formula	space group	system	method	remark	result
H on Se's site in free-standing monolayer InSe	-	-	r²SCAN+rVV10	such values missed their lab check	(0/1+) charge transition level above the VBM 1.11 eV; (0/1+) charge transition level below the CBM 0.96 eV; ε(+1/0) − E_vac -5.16 eV; (1-/0) charge transition level above the VBM 1.49 eV; (1-/0) charge transition level below the CBM 0.59 eV; ε(0/-1) − E_vac -4.78 eV
amorphous SiO2 with 4.1 OH per nm²	-	reaction [C4H11O2Si]* + Ru(tmm)(CO)3 → [C4H11O2Si]Ru(tmm)(CO)2* + CO (Ru(tmm)(CO)3 = tricarbonyl(trimethylenemethane)ruthenium) at a full inhibitor layer of butyltrihydroxysilane (bound by Si(nBu)(OH)3 + H* → SiC4H11O2* + H2O; 2.8 per nm²), 1.45 nm² cell, gas at 10 Pa	transition-state theory on rev-vdW-DF2//r²SCAN+rVV10	not checked against measurements; an unconfirmed saddle; one patch of a glass that a learned potential made; the slab has a lower form; with estimated vibrations	activation energy for reaction out of the adsorbed state from the Arrhenius equation at 250 °C 1.61 eV; log10 of the forward rate constant from the adsorbed state (s⁻¹) at 250 °C -3.6; log10(k_−1/s⁻¹) for the reverse step at 250 °C 10.3; log10 of the probability of reaction per gas-surface collision at 250 °C -16.6
amorphous In-Ga-O with In:Ga = 1:5	-	Ga atom (bonded to 4 O at 1.81 to 1.89 Å) (the higher in coupling of 2 such), defect-free, quenched sample 2	r2SCAN meta-GGA	such values missed their lab check; a learned potential made the glass	⁷¹Ga quadrupolar coupling constant C_Q 18.6 MHz; EFG asymmetry parameter η 0.63
the reaction Ru(cymene)(tmm)* + O* → Ru(cyclo[C(C(CH3)2)CHCHC(CH3)CHCH])(tmm)* + OH* on Ru(0001)	-	cymene: p-cymene, tmm: trimethylenemethane	harmonic transition-state theory on RPBE//rev-vdW-DF2	only an estimate, as no saddle converged	base-10 logarithm of the per-site forward rate constant in s⁻¹ at 200 °C and unit coverages -2.7; base-10 logarithm of the per-site forward rate constant in s⁻¹ at 300 °C and unit coverages 0.0; base-10 logarithm of the per-site forward rate constant in s⁻¹ at 400 °C and unit coverages 1.9; log10 kb (s⁻¹ per site, unit coverages) at 300 °C -14.2
a-Ta2O5 (4.7 OH/nm²)	-	reaction O-H* + RuCpEt(CO)2 → O-Ru(C5H5)(CO)2* + C2H6 (RuCpEt(CO)2 = dicarbonyl(cyclopentadienyl)(ethyl)ruthenium), 1.27 nm² cell, gas at 10 Pa	transition-state theory on r²SCAN+rVV10	not checked against measurements; one patch of a glass that a learned potential made; the slab has a lower form	Arrhenius activation energy of the gaseous product's desorption step, 250 °C 0.15 eV; log10 of the pre-exponential factor for product desorption in s⁻¹ at 250 °C 14.0; log10 k in s⁻¹ for the product desorption step at 250 °C 12.5
a single Si adatom on Mo(110)	-	-	transition-state theory on RPBE with r²SCAN+rVV10's prefactor	the same calculation in r2SCAN+rVV10 missed its lab check on barriers	Γ_hop per path in the easiest direction at 25 °C 8.1 s⁻¹; Γ_hop per path in the easiest direction at 100 °C 1900 s⁻¹; Γ_hop per path in the easiest direction at 250 °C 940000 s⁻¹; Γ_hop per path in the easiest direction at 400 °C 2.9e+07 s⁻¹
amorphous SiBCN with 8 at.% H (Si28B24N54C8H10 model)	-	reaction B-C + H2O → B-OH + H-C of one molecule with one B-C bond, at one 1.55 Å bond picked as typical, with the attacked B bonded to 2 N and 1 C, and the leaving C to 2 B and 2 Si at angles of 99°, 111° and 118° to the bond	rev-vdW-DF2 on r²SCAN+rVV10 geometries	barely checked against measurements; the glass is a bond-switching model; this glass's gap and easiest reactions may be those of defects; probably about 0.2 eV too low, to judge by coupled cluster on molecules	ΔE‡ (relative to the separated gas molecule and glass) 1.41 eV; barrier to reaction from the molecule's energetically most favourable state beside the bond 1.97 eV
neutral loss of PF3 on electron ionization of gaseous Fe(PF3)3 (products: Fe(PF3)2⁺ + PF3 + 2 e⁻)	-	-	PBE0-D3(BJ)//ωB97X-D3(BJ)	not checked against measurements	0 K thermochemical threshold energy 7.81 eV
amorphous InGaZnO_x (In/Ga/Zn molar ratio 2/1/1)	-	In atom (bonded to 5 O at 2.03 to 2.22 Å), defect-free, quenched sample 3	r2SCAN meta-GGA	such values missed their lab check, which had only other elements; a learned potential made the glass	¹¹⁵In C_Q 239 MHz; EFG asymmetry parameter η 0.79
substitutional N on an O site near the amorphous HfO2/amorphous InGaZn4O7 interface	-	6.7 Å into the amorphous InGaZn4O7 from interface 1	r2SCAN meta-GGA	one site in one model; the glass itself may hold the carrier; includes a wider rearrangement of the stack; the same calculation in HSE06 missed its lab check	Fermi level above the amorphous InGaZn4O7 VBM at which charge states +3 and +2 have equal formation energy 0.30 eV; Fermi level above the amorphous InGaZn4O7 VBM at which charge states +2 and +1 have equal formation energy 0.77 eV; Fermi level above the amorphous InGaZn4O7 VBM at which charge states +2 and 0 have equal formation energy 0.74 eV; Fermi level above the amorphous InGaZn4O7 VBM at which charge states +1 and -1 have equal formation energy 0.73 eV
gas-phase reaction ScCp2(tBu) → ScCp2 + tBu	-	-	PBE0-D3(BJ)	not checked against measurements	bond dissociation energy at 298 K (as an enthalpy) 184.2 kJ mol⁻¹; ΔS(298 K, 1 bar) for the reaction 224 J/(mol K)
SiHI* → SiI* + H* on Co/Si-terminated CoSi(100)	-	-	r²SCAN+rVV10//rev-vdW-DF2	not checked against measurements; a bond is so stretched that an adsorbate may be little more than its pieces; the slab's lower magnetic state isn't used	energy change of the surface reaction, each species adsorbed on its own 0.03 eV
HfO2	Pca21	vacancy of O, charge +1, spin 1/2, on the O site with 3 Hf at a mean 2.10 Å, about C1 symmetry	PBEsol on HSE06 geometries	the electron may be partly the host's own	total spin-up minus spin-down population of the Hf atoms 0.61 electrons; total spin-up minus spin-down population of the O atoms 0.39 electrons
•Si≡Si_3 centre near the interface of Si(001)/SiO2/La:HfO2	-	0.7 Å into the Si from interface 1, the upper (001) face of Si against SiO2	HSE06 hybrid DFT	one site in one model	net spin magnetic moment in charge state +1 0.00 Bohr magnetons; distance from the Si atom to its nearest bonded neighbour, Si, charge state +1 2.283 Å; IAO charge of the Si atom, charge state +1 0.24 e
Ga2O3 with an amorphous structure	-	O atom (bonded to 3 Ga at 1.86 to 1.93 Å), defect-free, quenched sample 2	r²SCAN with semicore states	such values missed their lab check; a learned potential made the glass	C_Q(¹⁷O) 5.93 MHz
monoclinic ZrO2	P21/c	C on O's site next to Mg on Zr's site, charge +4, at a 3-fold site of O, C1 symmetry, local vibrational mode: the 2nd highest of 3	RPBE at r²SCAN's lattice	its lab check passed, but had no case like this	vibrational frequency in the harmonic approximation 1410 cm^-1